DFT results

gas-phase reaction RhCp(CO)(NCMe) → RhCp(CO) + MeCN, NCMe: acetonitrile by PBE0-D3(BJ) => Rh-N internuclear distance to the outgoing ligand in the undissociated reactant 1.976 angstrom, summed Wiberg-Mayer bond order to the departing ligand 0.50, relaxed stretching force constant of the bond being broken 191 N/m, Bader fragment charge of the leaving ligand before dissociation -0.02 e, non-ZPE-corrected dissociation energy to fragments in their unrelaxed geometries 146 kJ/mol